Calculated properties

According to r2SCAN+rVV10//rev-vdW-DF2, HF* dissociation to F* + H* on F-precovered (8.9 nm⁻²) Si-terminated Mo₃Si(110) (slab cell with a surface area of 1.35 nm²) (remark: not checked against measurements; the surface itself rearranges) has a reaction energy (each species adsorbed separately) of -0.48 eV.
According to r2SCAN+rVV10, one H2 molecule in GeO₂ (amorphous) (at rest in the deepest energy well of a single cell, centered 3.03 Å from the closest atom of the undisturbed matrix, with a closest contact of 2.83 Å between H and O) (remark: a learned potential made the glass) has a harmonic wavenumber of the guest with the glass held still (highest mode) of 4360 cm-1, a harmonic wavenumber of the guest with the glass held still (2nd highest mode) of 330 cm-1, a harmonic wavenumber of the guest with the glass held still (3rd highest mode) of 190 cm-1, a harmonic wavenumber of the guest with the glass held still (4th highest mode) of 170 cm-1 and a harmonic wavenumber of the guest with the glass held still (5th highest mode) of 130 cm-1.
At the PBE0-D3(BJ) on r2SCAN+rVV10 geometries level, the reaction Al-O + H2S → Al-SH + H-O of one molecule with one Al-O bond in LaAlO₃ (amorphous) (for one 1.73 Å Al–O bond chosen for a low-energy transition state, attacked Al bonded to 4 O, leaving O bonded to 2 Al and 1 La at 114° and 138° to that bond) (remark: not checked against measurements; a learned potential made the glass; other bonds change too; the search is unsure in glasses with a metal; includes a lasting rearrangement of the glass) shows an energy of the molecule beside the bond before it reacts (relative to the free gas and the empty glass) of 0.79 eV.
According to DFT (r2SCAN), N_O near the a-Al₂O₃/a-InGa₃Zn₂O₈ interface (distance to interface 1 = 6.3 Å, in a-InGa₃Zn₂O₈, nearest neighbors 1 × Ga, 2 × In, 1 × Zn) (remark: one site in one model; a metastable level in HSE06; the glass itself may hold the carrier; the same calculation in HSE06 missed its lab check) has a transition level above valence band of amorphous InGa3Zn2O8 (0/-1) of 1.31 eV.
At the PBEsol on r2SCAN geometries level, Ir at an interstitial site (Irᵢ) in dititanium nitride [P4₂/mnm] (remark: not checked against measurements; a lower, disordered structure isn't counted) shows a solution energy (against bulk Ir) of 4.15 eV.
At the B3LYP-D4/C-PCM level, the third transition state in the aqueous cleavage of the Si-Ge bond of Si(GeH3)3-GeH3 (a cluster model of SiGe) by F⁻ with NH4⁺ (3 further explicit waters, etchant at 1 mol/L, its parts already together, associative path; at this point: 2 H transfers) shows a Si-Ge distance (bond to the leaving group) of 5.089 Å and a magnitude of the imaginary frequency of 1370 cm-1.
At the r2SCAN ΔSCF on r2SCAN+rVV10 geometries level, an F atom (in F5Mo; bonded to Mo; F-Mo 1.85 Å) of reacted MoF6 (split into F5Mo (on Hf and O) and F (on Hf)) on monoclinic HfO₂(001) after fluorination, with 7.6 F atoms/nm² in bridge sites (at a coverage of 0.95/nm²) (remark: not checked against measurements; one of several forms of this termination; the surface is metastable, as it has a lower form; other products may be lower; less sure, as electrons probably drifted into a level that the hole pulls down) shows a core-level F 1s binding-energy shift (relative to F bonded to Mo in gaseous MoF6) of -2.23 eV and a final-state (screening) part of the F 1s shift (relative to F bonded to Mo in gaseous MoF6) of -1.48 eV.
According to DFT-PBEsol, Br migration by the interstitial mechanism in hexagonal La2O3 [P-3m1] (path: the lowest for long-range travel within one plane, charge +1) (remark: not checked against measurements) has a lowest principal value of the saddle's elastic dipole less the ground state's orientation average (positive if it expands the crystal) of -10.1 eV, a middle principal value of the saddle's elastic dipole less the ground state's orientation average (positive if it expands the crystal) of -5.1 eV and a highest principal value of the saddle's elastic dipole less the ground state's orientation average (positive if it expands the crystal) of 1.3 eV.
At the HSE06-D3(BJ)//r2SCAN+rVV10 with a ωB97M-V cluster correction level, the etch step (*Si)2(*SiH)Si• + CHF3(g) → (*Si)2(*SiH)SiF + CHF2(g) (the dangling bond taking F from CHF3) on hydrogen-passivated Si(100)-2×1 surface with one hydrogen atom on each dimer atom (A_cell = 1.18 nm²) (remark: r2SCAN+rVV10 missed its lab check on barriers; semilocal DFT tends to lower or remove radicals' barriers) shows an activation barrier (from the adsorbed state) of 1.52 eV, a transition-state energy (relative to the separated reactants) of 1.37 eV, a reverse barrier (from the adsorbed products) of 1.85 eV and an overall barrier (largest rise from any state to a later one, desorption included) of 1.52 eV.
At the LAK on r2SCAN geometries level, an H atom (neighbours In at 1.87 Å (which has 5 O), In at 1.96 Å (6 O); nearest O at 2.39 and 2.44 Å) at an O vacancy with one H 2.5 Å away (charge 0; as H on metal; the missing O was bonded to 1 In and 3 Ga; the metals nearest to the vacant site are Ga at 1.8 Å, Ga at 2.0 Å, Ga at 2.3 Å, In at 2.6 Å and Ga at 3.2 Å) in indium gallium oxide (amorphous, 1 In per 2 Ga) (remark: a learned potential made the glass; this form is never the stable one in HSE06) shows a net s spin on the atom (in its PAW sphere) of 0.012 electrons.
At the r2SCAN+rVV10 level, the band of the antisymmetric C-H stretch of CH3 bonded to N (4 modes per cell) at the reacting site after the step SiMe3(NMe2) → SiMe3* + NMe2* on bare Ag(111) (1.2 nm² cell) (remark: not checked against measurements; the product may have lower forms) shows an infrared intensity (per cell, field normal to the surface) of 27 km/mol.
According to DFT (r2SCAN), an O atom (bonded to 3 In; 2.73 Å from the defect) at interstitial H (charge -1; as H on metal; nearest metals In at 1.8 Å, In at 1.9 Å, In at 3.1 Å, In at 3.3 Å and Ga at 3.4 Å) in amorphous In-Ga-Zn oxide (In:Ga:Zn = 3:1:1) (remark: such values missed their lab check; a learned potential made the glass; usually not the lowest form at this charge) has a quadrupole coupling C_Q of ¹⁷O of 3.94 MHz and a field-gradient asymmetry η of 0.88.
At the PBEsol on r2SCAN geometries level, one Y atom inserted into a silicon-rich a-SiN:H network containing 13% hydrogen (charge +3, Fermi level at the gap centre, ⟨lowest-energy site⟩ averaged over the simulation cells) (remark: not checked against measurements; the glass is a bond-switching model) shows a solution energy (against bulk Y) of 0.90 eV and a solution energy (against a free Y atom) of -3.71 eV.
According to LAK on r2SCAN geometries, a Zn atom (bonded to 5 O at 1.97 to 2.16 Å) in amorphous InGaZnO_x (In/Ga/Zn molar ratio 3/2/1) (non-defective cell, melt-quench realization 4) (remark: such values missed their lab check; a learned potential made the glass) has a quadrupole coupling C_Q of ⁶⁷Zn of 8.7 MHz.
At the HSE06 on r2SCAN+rVV10 geometries level, HfS₂:Nb (space group P-3m1) with Nb substituting 11.1% of Hf, [Nb_Hf] = 1.7×10²¹ cm⁻³ (neutral dopants periodically arranged in the layered bulk, cell fixed to the undoped r2SCAN+rVV10 one, spin-orbit interaction omitted) (remark: not checked against measurements; unreliable, as the coarse k-mesh may polarize the carriers falsely; its carriers are neither clearly free nor bound) shows a spin splitting of the valence band edge (minority minus majority) of 0.002 eV.
At the DFT (r2SCAN) level, Mo on Ga's site in zinc-blende GaAs [F-43m] (charge -1, atom: As with 1 Mo at 2.44 Å and 3 Ga at 2.45 Å, 2.4 Å from the defect) shows a Bader charge of As (ground state) of -0.67 e and a change in the Bader charge of As (from the perfect crystal) of 0.00 e.
According to DFT (r2SCAN), interstitial B in Pd2Si [P-62m] (most stable site, B next to 2 Si and 3 Pd) (remark: rough, from a coarse k-mesh) has a relaxation volume of 6.9 Å³.
At the rev-vdW-DF2 on r2SCAN+rVV10 geometries level, the reaction B-O + H2S → B-SH + H-O of one molecule with one B-O bond in borophosphosilicate glass with three B and two P to 14 Si (modelled as Si28B6P4O75) (at one 1.36 Å bond picked for a low product, with the attacked B bonded to 3 O, and the leaving O to 1 B and 1 Si at an angle of 149° to the bond) (remark: not checked against measurements; the glass is a bond-switching model) shows an energy of the molecule beside the bond before it reacts (relative to the free gas and the empty glass) of -0.27 eV.
At the rev-vdW-DF2 level, HI* dissociation into H* and I* on CH₂CHCH₂-covered Ru(0001) (CH₂CHCH₂ coverage 2.9 nm⁻²) (slab cell with a surface area of 1.02 nm²) (remark: this method missed its lab check on clean surfaces' barriers; any barrier to entering the layer is left out) shows an energy of the transition state relative to the gas-phase reactant of -0.60 eV.
According to r2SCAN with semicore states, an O atom (bonded to 1 Ga and 2 Zn at 1.85 to 2.00 Å) in gallium zinc oxide (amorphous, 1 Ga per 2 Zn) (non-defective cell, melt-quench realization 7) (remark: such values missed their lab check; a learned potential made the glass) has a quadrupole coupling C_Q of ¹⁷O of 4.32 MHz.
According to hybrid DFT (HSE06), Os replacing Mg (OsMg) in magnesium oxide (charge +3, spin 3/2, about Oh symmetry, nucleus: Os with 6 O at 1.96 to 1.97 Å, part of the defect and with the most spin) (remark: transition-metal guests' couplings missed their lab check; much of the isotropic part may be the PAW potential's error; the PAW potential made test molecules' isotropic parts too large; the orbital term is left out, and may be large; the isotropic part lacks core polarization; in a test radical the isotropic part was over 25% off the all-electron value) has an isotropic ¹⁸⁹Os hyperfine coupling a of -323 MHz.
According to HSE06 (relaxed in HSE06), interstitial H in amorphous In-Nb oxide (In:Nb = 5:1) (12 sampled sites that can trap electrons, Fermi level at the conduction band minimum) (remark: a learned potential made the glass; not checked against measurements; single trapped electrons weren't searched, and may be lower in hybrids) has a share of sites whose stable charge is +1 of 100 %.
According to LAK on r2SCAN geometries, 4H-SiC (P63mc) doped with zinc to 1.3×10²¹ cm⁻³ (2.78% of the carbon sites) (uncharged dopants in a regular array, each on a hexagonal site next to 4 silicon atoms, r2SCAN lattice as before doping, 3m symmetry at the dopant, SOC ignored) (remark: not checked against measurements; another form is close in energy, and other methods may prefer it) has a share of the conduction band edge on Zn of 4.6 % and a spin splitting of the conduction band edge (minority minus majority) of 0.051 eV.
According to DFT (r2SCAN), an O atom (bonded to 4 Zn; 3.57 Å from the defect) at an O vacancy holding two H (charge 0; as two H on metals; the missing O was bonded to 3 In and 1 Zn; nearest metals Zn at 2.3 Å, In at 2.3 Å, In at 2.4 Å, In at 2.5 Å and In at 3.0 Å) in amorphous InGaZnO_x (In/Ga/Zn molar ratio 1/3/6) (remark: not checked against measurements; a learned potential made the glass; with the core hole its sign may differ) has an initial-state O 1s binding-energy shift (relative to its element's mean in the defect-free film) of 0.04 eV and an initial-state O 1s binding-energy shift (relative to the same atom without the defect) of 0.21 eV.
According to PBEsol ΔSCF on r2SCAN+rVV10 geometries, a C atom (in CH2O; bonded to H and O, and to 3 Ta of the surface) of reacted HCOOH (split into CH2O (on Ta) and O (on Ta)) on bare θ-TaN(0001), ending in Ta (at a coverage of 1.12/nm²) (remark: not checked against measurements; the surface is metastable, as it has a lower form; other products may be lower) has a core-level C 1s binding-energy shift (relative to C bonded to H and 2 O in gaseous HCOOH, after adding the adsorbate-free surface's work function) of -5.77 eV.
At the r2SCAN ΔSCF on r2SCAN+rVV10 geometries level, an N atom (in C8H21N2Si; bonded to H, C and Si, and to Mo of the surface; one of 2 alike) of reacted SiH2(NHtBu)2 (split into C8H21N2Si (on Mo) and H (on Mo)) on bare Mo(110) (coverage 0.65 per nm²) (remark: its lab check passed, but had no case like this; other products may be lower) shows a core-level N 1s binding energy (from the Fermi level, calibrated to one measured line) of 398.60 eV.
According to HSE06-D3(BJ)//r2SCAN+rVV10, the etch reaction ZnCl2(s) + 2 SMe2(g) → ZnCl2(SMe2)2(g) of ZnCl₂ in its bulk form [Pna21] (remark: only r2SCAN+rVV10 has a lab check's verdict) has an overall reaction energy per atom removed of -0.05 eV.
According to DFT-PBEsol, Mg-doped Σ27 (115)[1-10] symmetric tilt grain boundary in fcc Cu (areal solute density 1.0 atoms/nm²) (remark: the same calculation in r2SCAN missed its lab check; may depend on the cell's size) has a segregation energy from its most stable site in bulk Cu (negative if bound) (most stable site) of -0.52 eV.
According to HISS, Ru at an interstitial site (Ruᵢ) in 4H-silicon carbide (total spin moment of 1 μB in the +1 charge state and 0 μB in the 0 charge state, with a metastable structure in the +1 charge state) (remark: one charge is never the lowest (negative U); from an extrapolated curve; such barriers missed their lab check, and real ones can be far lower) has a classical capture barrier from the configuration-coordinate curves (hole capture at charge 0) of 1.78 eV.
At the r2SCAN+rVV10 level, wurtzite ZnS with Cd on 50% of the cation sites (stress-free, one quasi-random Zn24Cd24S48 cell) shows a density of 4.561 g/cm³, an effective polar phonon frequency (perpendicular to c) of 253 cm-1 and an effective polar phonon frequency (along c) of 249 cm-1.
At the rev-vdW-DF2//r2SCAN+rVV10 level, SiF₄ on fluorinated anatase TiO₂(101), 5.2 terminal + 5.2 bridging F per nm² (0.86 intact molecules per nm²) (remark: not checked against measurements) shows an adsorption energy (negative if bound) of -0.18 eV.
According to r2SCAN+rVV10, the reaction Si-C + CH3OH → Si-OCH3 + H-C of one molecule with one Si-C bond in amorphous SiBCN with 8 at.% H (Si₂₈B₂₄N₅₄C₈H₁₀ model) (at one 1.77 Å bond picked for a low product, with the attacked Si bonded to 2 N and 1 C, and the leaving C to 1 B and 2 Si at angles of 110° and 117° to the bond) (remark: the glass is a bond-switching model; other bonds change too; this glass's gap and easiest reactions may be those of defects; the molecule splits at another bond first; the attacked bond doesn't fully break) has a zero-point correction to the reaction energy (from the free gas and the empty glass) of 0.08 eV.